DFT results

A neutral lead-site vacancy (site 1 of 5) in Pb5S3SeTe in No. 44 (30-site supercell) was studied in r²SCAN, where its calculated max. energy gap near E_F equals 0.857 eV and its calculated energy of the lowest unoccupied state relative to the highest occupied state equals 0.000 eV.
Within r²SCAN, a (10-10) slab of Rh2In2Sn in No. 164 (7.7 Å thick film) is found to have a density of states N(E) averaged over approximately E_F ± 0.2 eV of 0.509 states/eV per atom.